Calculated properties

Crystal	Case	Theory	Remark	Result
zircon-type ZrSiO4	La_Zr–P_Si pair, charge -2, atom: Si with 4 O at 1.67 to 1.71 Å and 1 P at 2.30 Å, 2.3 Å from the defect	r²SCAN ΔSCF	such values missed their lab check; the frozen core may make Si's shifts 10 to 20% too large	Si 2p core-level shift (CLS) referenced to the ideal bulk crystal -0.72 eV; Si 2p initial-state CLS vs. defect-free bulk -0.40 eV; ΔE_B(Si 2p) due to final-state effects (vs. the pristine host) -0.32 eV
(110)Si/SiO2 structure	Si atom (bonded to 1 O at 1.66 Å and 3 Si at 2.32 to 2.35 Å; 4.3 Å from the defect's centre; 1.1 Å into the Si from the interface) at interstitial H (charge -1; 2.6 Å into the Si from the interface) in a stack	HSE06 ΔSCF	atoms' shifts narrowly missed their lab check; one small model of the interface; the frozen core made Si's shifts 12% too large in test molecules	Si 2p core-level shift relative to the same atom in the defect-free structure -0.47 eV
a-SiO2-coated a-InGaZnO4 (model structure 2)	Si atom (bonded to 1 F at 1.57 Å and 3 O at 1.61 to 1.64 Å; bonded to the added F; 5.8 Å into the amorphous SiO2 from the other interface) at an O vacancy with added 2 F (charge 0; 5.3 Å into the amorphous SiO2 from the interface) in a stack	HSE06 ΔSCF	atoms' shifts narrowly missed their lab check; one small model of the interface; the frozen core made Si's shifts 12% too large in test molecules	Si 2p core-level shift relative to the same atom in the defect-free structure 0.20 eV
Si3N4/Al0.25Ga0.75N structure with polar interfaces	Si atom (bonded to 4 N at 1.66 to 1.86 Å; 3.1 Å from the defect's centre; 3.2 Å into the amorphous Si3N4 from the interface at the metal face (0001) of Al0.25Ga0.75N) at an N vacancy (charge +3; 5.3 Å into the amorphous Si3N4 from the interface at the N face (000-1) of Al0.25Ga0.75N) in a stack	PBEsol ΔSCF on HSE06 geometries	atoms' shifts narrowly missed their lab check; one small model of the interface; includes a wider rearrangement of the stack; atoms move off their sites; the frozen core made Si's shifts 12% too large in test molecules	E_B − ⟨E_B⟩ for Si 2p (average taken inside the amorphous Si3N4 without the defect) 1.40 eV; Si 2p core-level shift in the initial-state approximation, relative to the average for atoms inside the amorphous Si3N4 in the absence of the defect 1.45 eV; final-state contribution to the Si 2p core-level shift relative to the mean line inside defect-free amorphous Si3N4 -0.05 eV
(001)Si/HfO2 structure	Si atom (bonded to 1 H at 1.51 Å, 1 O at 1.67 Å and 2 Si at 2.34 to 2.37 Å; bonded to the added H; 0.5 Å into the Si from the interface) at an O vacancy with added 2 H (charge 0; at the interface) in a stack	PBEsol ΔSCF on HSE06 geometries	atoms' shifts narrowly missed their lab check; one small model of the interface; the frozen core made Si's shifts 12% too large in test molecules	Si 2p core-level shift relative to the same atom in the defect-free structure -0.59 eV; Si 2p chemical shift due to initial-state effects, relative to the same atom in the defect-free system -0.43 eV; final-state (screening) contribution to the Si 2p binding energy shift relative to the same atom in the defect-free structure -0.16 eV
coherent Si0.5Ge0.5/Si(001) heterostructure with Si0.5Ge0.5 strained to the substrate	Si atom (bonded to 3 Si at 2.35 to 2.48 Å; 2.1 Å from the defect's centre; 2.4 Å into the Si from the interface) at a Si vacancy (charge 0; 3.4 Å into the Si from the interface) in a stack	PBEsol ΔSCF on HSE06 geometries	atoms' shifts narrowly missed their lab check; one small model of the interface; the frozen core made Si's shifts 12% too large in test molecules	Si 2p core-level shift relative to the same atom in the defect-free structure -0.12 eV; Si 2p chemical shift due to initial-state effects, relative to the same atom in the defect-free system 0.36 eV; final-state (screening) contribution to the Si 2p binding energy shift relative to the same atom in the defect-free structure -0.48 eV
SiO2/strained-Si0.75Ge0.25(001) (in-plane lattice constant of Si)	Si atom (bonded to 4 O at 1.61 to 1.63 Å; 5.2 Å from the defect's centre; 1.4 Å into the amorphous SiO2 from the interface) at interstitial H (charge 0; spin moment 1 μB; 0.9 Å into the amorphous SiO2 from the interface) in a stack	HSE06 ΔSCF	atoms' shifts narrowly missed their lab check; one small model of the interface; the alloy is an ordered stand-in; the mean of any spin-split line; the frozen core made Si's shifts 12% too large in test molecules	Si 2p core-level shift relative to the same atom in the defect-free structure -0.02 eV
Si3N4 on Si(111)	Si atom (bonded to 2 N at 1.76 to 1.79 Å and 2 Si at 2.32 to 2.52 Å; 1.1 Å from the defect's centre; 2.4 Å into the amorphous Si3N4 from the interface) at an N vacancy (charge -1; 2.2 Å into the amorphous Si3N4 from the interface) in a stack	r²SCAN ΔSCF on HSE06 geometries	atoms' shifts narrowly missed their lab check; one small model of the interface; the frozen core made Si's shifts 12% too large in test molecules	Si 2p core-level shift relative to the same atom in the defect-free structure -1.33 eV